Simulation summary

compound, symmetry, case, method, average DOS within approximately ±0.2 eV of the Fermi level [states/eV per atom]
Sc2ZrAs2S2, Pmmm, "+3% biaxial strain in the (010) plane, other dimensions held", rSCAN, 0.387
TaW2Mo2C5, P3m1, -, r2SCAN, 0.263
Si4C, C2/m, -, PBE, 0.073
ZrTe2, -, nanosheet, r2SCAN, 0.232